First-principles data

crystal  symmetry  theory  remark  result
Ti3GaC  P4/mbm, No. 127  PET-OMAD-S (machine-learned potential)  doubtful  elastic constant C44 61.57 GPa; ν_VRH 0.269; polycrystalline longitudinal sound velocity 6.901 km/s; transverse sound velocity v_t of the polycrystalline aggregate 3.879 km/s; Debye temperature Θ_D from the average sound velocity 533.7 K
CoPd2Ni4  R3m, No. 160  SevenNet-l3i5 (machine-learned potential)  -  elastic constant C44 63.05 GPa; ν_VRH 0.341; polycrystalline longitudinal sound velocity 5.393 km/s; transverse sound velocity v_t of the polycrystalline aggregate 2.651 km/s; Debye temperature Θ_D from the average sound velocity 384.3 K
Co2Pt3  Fmmm  EAM (force field)  -  elastic constant C44 98.95 GPa; ν_VRH 0.370; polycrystalline longitudinal sound velocity 4.420 km/s; transverse sound velocity v_t of the polycrystalline aggregate 2.009 km/s; Debye temperature Θ_D from the average sound velocity 284.5 K
Cs2PdH4  P4_2/mnm, No. 136  SevenNet-l3i5 (machine-learned potential)  -  elastic constant C44 2.10 GPa; ν_VRH 0.339; polycrystalline longitudinal sound velocity 1.981 km/s; transverse sound velocity v_t of the polycrystalline aggregate 0.978 km/s; Debye temperature Θ_D from the average sound velocity 110.2 K
Y5PtZn4  P4/mmm, No. 123  PET-OMat-S (machine-learned potential)  -  elastic constant C44 38.03 GPa; ν_VRH 0.275; polycrystalline longitudinal sound velocity 4.060 km/s; transverse sound velocity v_t of the polycrystalline aggregate 2.264 km/s; Debye temperature Θ_D from the average sound velocity 265.6 K
Ti6CoGa2  P-62m, No. 189  HSE06  -  elastic constant C44 96.71 GPa; ν_VRH 0.276
BaMn2Al9  P6/mmm  HSE06  doubtful  elastic constant C44 59.43 GPa; ν_VRH 0.186
HfPtGa6  R-3m  SevenNet-l3i5 (machine-learned potential)  doubtful: it relaxed to a cell whose proportions differ from the given one's by over 8%  elastic constant C44 7.97 GPa; ν_VRH 0.411
CrTi2ZrN4  R3m, No. 160  SevenNet-0 (machine-learned potential)  -  elastic constant C44 90.15 GPa; ν_VRH 0.355; polycrystalline longitudinal sound velocity 7.690 km/s; transverse sound velocity v_t of the polycrystalline aggregate 3.641 km/s; Debye temperature Θ_D from the average sound velocity 562.7 K
Co7Pd2Ni  P3m1  PET-OMat-S (machine-learned potential)  -  elastic constant C44 70.38 GPa; ν_VRH 0.296
CaLaPd4Ge2  P-6m2  PET-OMat-S (machine-learned potential)  -  elastic constant C44 23.07 GPa; ν_VRH 0.333; polycrystalline longitudinal sound velocity 3.735 km/s; transverse sound velocity v_t of the polycrystalline aggregate 1.871 km/s; Debye temperature Θ_D from the average sound velocity 228.7 K
Cd2STe  I-42d, No. 122  SevenNet-l3i5 (machine-learned potential)  -  elastic constant C44 19.58 GPa; ν_VRH 0.357; polycrystalline longitudinal sound velocity 3.452 km/s; transverse sound velocity v_t of the polycrystalline aggregate 1.627 km/s; Debye temperature Θ_D from the average sound velocity 173.8 K
Co7PdNi2  P3m1, No. 156  EAM (force field)  -  elastic constant C44 54.62 GPa; ν_VRH 0.346
Mg5In4Al  P4/mmm, No. 123  PET-OMat-S (machine-learned potential)  -  elastic constant C44 7.26 GPa; ν_VRH 0.373; polycrystalline longitudinal sound velocity 3.490 km/s; transverse sound velocity v_t of the polycrystalline aggregate 1.573 km/s; Debye temperature Θ_D from the average sound velocity 186.7 K
V2MnRu3  P4/mmm, No. 123  MACE-MPA-0 (machine-learned potential)  not the ground state  elastic constant C44 104.5 GPa; ν_VRH 0.333; polycrystalline longitudinal sound velocity 5.888 km/s; transverse sound velocity v_t of the polycrystalline aggregate 2.943 km/s; Debye temperature Θ_D from the average sound velocity 409.7 K
NiAgCu5  I4mm, No. 107  SevenNet-0 (machine-learned potential)  -  elastic constant C44 54.86 GPa; ν_VRH 0.374; polycrystalline longitudinal sound velocity 4.506 km/s; transverse sound velocity v_t of the polycrystalline aggregate 2.019 km/s; Debye temperature Θ_D from the average sound velocity 291.8 K
Sc3Pd2  P4/mmm  SevenNet-0 (machine-learned potential)  -  elastic constant C44 18.21 GPa; ν_VRH 0.421; polycrystalline longitudinal sound velocity 4.148 km/s; transverse sound velocity v_t of the polycrystalline aggregate 1.534 km/s; Debye temperature Θ_D from the average sound velocity 192.6 K
ZrIr2In  I4/mmm, No. 139  PET-MAD-S 1.6 (machine-learned potential)  -  elastic constant C44 96.91 GPa; ν_VRH 0.300; polycrystalline longitudinal sound velocity 4.710 km/s; transverse sound velocity v_t of the polycrystalline aggregate 2.516 km/s; Debye temperature Θ_D from the average sound velocity 324.6 K
Cs2AgCuBr6  I4/mmm, No. 139  PET-OMat-S (machine-learned potential)  -  elastic constant C44 4.66 GPa; ν_VRH 0.284
Ni4Al  I4/m, No. 87  PET-OMat-S (machine-learned potential)  -  elastic constant C44 116.2 GPa; ν_VRH 0.314; polycrystalline longitudinal sound velocity 6.132 km/s; transverse sound velocity v_t of the polycrystalline aggregate 3.193 km/s; Debye temperature Θ_D from the average sound velocity 476.0 K
Hf4NbC2N3  I4mm  PET-OMAD-S (machine-learned potential)  -  elastic constant C44 124.2 GPa; ν_VRH 0.238; polycrystalline longitudinal sound velocity 6.114 km/s; transverse sound velocity v_t of the polycrystalline aggregate 3.583 km/s; Debye temperature Θ_D from the average sound velocity 524.0 K
CsRbLa2O4  P-6m2  SevenNet-l3i5 (machine-learned potential)  -  elastic constant C44 13.70 GPa; ν_VRH 0.312; polycrystalline longitudinal sound velocity 4.216 km/s; transverse sound velocity v_t of the polycrystalline aggregate 2.204 km/s; Debye temperature Θ_D from the average sound velocity 266.7 K
Nb2MoZn  P4/mmm  PET-OMat-S (machine-learned potential)  -  elastic constant C44 49.98 GPa; ν_VRH 0.339; polycrystalline longitudinal sound velocity 5.292 km/s; transverse sound velocity v_t of the polycrystalline aggregate 2.610 km/s; Debye temperature Θ_D from the average sound velocity 341.2 K
Al5As2Sb3  R3m  PET-OMAD-S (machine-learned potential)  -  elastic constant C44 26.12 GPa; ν_VRH 0.277; Vickers hardness predicted by an empirical model 4.335 GPa; polycrystalline longitudinal sound velocity 4.785 km/s; transverse sound velocity v_t of the polycrystalline aggregate 2.658 km/s; Debye temperature Θ_D from the average sound velocity 295.4 K
Y3CuAg2  P4/mmm, No. 123  PBEsol  -  elastic constant C44 39.16 GPa; ν_VRH 0.309; polycrystalline longitudinal sound velocity 4.196 km/s; transverse sound velocity v_t of the polycrystalline aggregate 2.206 km/s; Debye temperature Θ_D from the average sound velocity 262.0 K
Mg3Ag4Al  I4/mmm, No. 139  PET-OMAD-S (machine-learned potential)  -  elastic constant C44 54.47 GPa; ν_VRH 0.332
Ga4Al3P7  I-4m2, No. 119  GFN1-xTB (tight binding)  -  elastic constant C44 49.37 GPa; ν_VRH 0.266; Vickers hardness predicted by an empirical model 5.796 GPa
Co2AgAl4  R-3m, No. 166  EAM (force field)  doubtful: it relaxed to a cell whose proportions differ from the given one's by over 8%  elastic constant C44 35.64 GPa; ν_VRH 0.329; polycrystalline longitudinal sound velocity 5.553 km/s; transverse sound velocity v_t of the polycrystalline aggregate 2.804 km/s; Debye temperature Θ_D from the average sound velocity 379.0 K
Hf2FePtSb2  I-42d, No. 122  PBEsol  -  elastic constant C44 74.13 GPa; ν_VRH 0.293; polycrystalline longitudinal sound velocity 4.580 km/s; transverse sound velocity v_t of the polycrystalline aggregate 2.477 km/s; Debye temperature Θ_D from the average sound velocity 305.6 K
KGeVCl6  P312, No. 149  PET-OMat-S (machine-learned potential)  -  elastic constant C44 6.32 GPa; ν_VRH 0.334; polycrystalline longitudinal sound velocity 3.206 km/s; transverse sound velocity v_t of the polycrystalline aggregate 1.601 km/s; Debye temperature Θ_D from the average sound velocity 173.5 K
Hf3RhCo2  P4/mmm  SevenNet-l3i5 (machine-learned potential)  -  elastic constant C44 6.33 GPa; ν_VRH 0.457; polycrystalline longitudinal sound velocity 3.824 km/s; transverse sound velocity v_t of the polycrystalline aggregate 1.080 km/s; Debye temperature Θ_D from the average sound velocity 144.4 K
Y3ScAg2  P4/mmm, No. 123  PET-MAD-S 1.6 (machine-learned potential)  -  elastic constant C44 37.06 GPa; ν_VRH 0.294; polycrystalline longitudinal sound velocity 3.966 km/s; transverse sound velocity v_t of the polycrystalline aggregate 2.142 km/s; Debye temperature Θ_D from the average sound velocity 241.2 K